r2SCAN meta-GGA gives ScMnOs (space group Imma) a minimum site-exchange energy of two unlike atoms of 0.56 eV.

r2SCAN+rVV10 gives BiRuTe (space group P2₁/c) (elements: metals) a minimum site-exchange energy of two unlike atoms of -0.02 eV.

HSE06 hybrid DFT predicts that SrAg₂SiSe₄ (space group I222) has a minimum site-exchange energy of two unlike atoms of 0.65 eV.

r2SCAN meta-GGA predicts that LiSnTe₂ (space group C2/c) has a minimum site-exchange energy of two unlike atoms of 0.07 eV.

r2SCAN meta-GGA predicts that BiGaO4 (space group Cmmm) has a minimum site-exchange energy of two unlike atoms of 0.69 eV.

r2SCAN meta-GGA gives Ni6CuAl (space group P4/mmm) a minimum site-exchange energy of two unlike atoms of -0.05 eV.

HSE06 hybrid DFT gives wurtz-stannite Cu₂MgSiS₄ a minimum site-exchange energy of two unlike atoms of 0.34 eV.

r2SCAN meta-GGA gives W₅Mo₄ (space group I4/mmm) a minimum site-exchange energy of two unlike atoms of -0.02 eV.

r2SCAN+rVV10 gives BaGa2As2 (space group P21/c) a minimum site-exchange energy of two unlike atoms of 2.53 eV.

r2SCAN meta-GGA gives Fe4CoAl2 (space group R-3m) a minimum site-exchange energy of two unlike atoms of -0.03 eV.

r2SCAN meta-GGA predicts that Ti₂CuSi₂ (space group C2/m) has a minimum site-exchange energy of two unlike atoms of 0.94 eV.

r2SCAN meta-GGA predicts that Pr6Zn5 (space group I4/mmm) (elements: metals) has a minimum site-exchange energy of two unlike atoms of 1.01 eV.

r2SCAN+rVV10 predicts that Tl₂Hg₃Te₄ (space group C2/c) has a minimum site-exchange energy of two unlike atoms of 0.65 eV.

r2SCAN meta-GGA gives Sc₂GeO₅ (space group C2/c) a minimum site-exchange energy of two unlike atoms of 1.75 eV.

r2SCAN meta-GGA gives antifluorite Mg₂Sn (elements: metals) a minimum site-exchange energy of two unlike atoms of 3.30 eV.

r2SCAN meta-GGA gives Mn₃Ni₉Ga₃Al (space group Pm3̄m) a minimum site-exchange energy of two unlike atoms of -0.02 eV.

r2SCAN meta-GGA gives AgCdSb (space group F4̄3m) a minimum site-exchange energy of two unlike atoms of 0.36 eV.

r2SCAN meta-GGA gives permingeatite (Cu₃SbSe₄) a minimum site-exchange energy of two unlike atoms of 1.40 eV.

r2SCAN meta-GGA gives Y₂Cu₂Cd (space group P4/mbm) a minimum site-exchange energy of two unlike atoms of 1.19 eV.

r2SCAN meta-GGA gives ZrNiCd (space group Cmcm) a minimum site-exchange energy of two unlike atoms of 1.75 eV.

r2SCAN meta-GGA gives MgCr₂S₄ (space group Fd3̄m) a minimum site-exchange energy of two unlike atoms of 1.59 eV.

r2SCAN meta-GGA gives TiNiSi-type MnNiGe a minimum site-exchange energy of two unlike atoms of 1.11 eV.

r2SCAN meta-GGA gives CuSi₂Sb₃ (space group Cc) a minimum site-exchange energy of two unlike atoms of 0.22 eV.

r2SCAN+rVV10 predicts that Pd₂TlTe (space group P6̄m2) (elements: metals) has a minimum site-exchange energy of two unlike atoms of -0.41 eV.